Q: What does DFT-PBEsol give for K2PdZn2Cl8 in C2/m?
A: The density is 2.710 g/cm³, the mean distance to the nearest neighbour is 2.355 Å, the lattice constant a is 11.66 Å, the lattice constant b is 6.534 Å, the lattice constant c is 10.79 Å and the β of the conventional cell is 116.8 °.

Q: What does DFT-PBEsol give for NbLi3SeTe3 in R3m?
A: The lowest optical phonon at the zone centre (negative if imaginary) is 27.32 cm⁻¹, the mean electronic relative permittivity is 4.497 and the long-wavelength refractive index (mean over directions) is 2.121.